Simulation summary

At the r²SCAN level, HoFeGe2 [P21/m] shows a formation energy per atom of -0.5 eV atom⁻¹. According to r²SCAN, LaPd₉In₂ [#123] has a number of electrons in occupied 5d states per La atom of 2.2, an occupied La 5d band center relative to the Fermi level of -2.76 eV, a number of electrons in occupied 4f states per La atom of 0.3, an occupied La 4f band center relative to the Fermi level of -2.26 eV, a number of electrons in occupied 4d states per Pd atom of 9.3 and an occupied Pd 4d band center relative to the Fermi level of -2.42 eV. According to r²SCAN, FeRh₆Ir [#123] has a shortest Fe–Rh bond length of 2.68 Å, a shortest Rh–Ir bond length of 2.68 Å and a d_NN(Rh–Rh) of 2.68 Å. According to HSE06, FrCrF₄ [#189] has a calculated band-gap energy of 5.0 eV.